3C-SiC (space group F-43m), Cr on Si's site | hybrid DFT (HSE06) | shortest Cr–C bond length, q = 0 1.94 Å | magnitude of the Cr displacement from its lattice site for defect charge 0 0.00 Å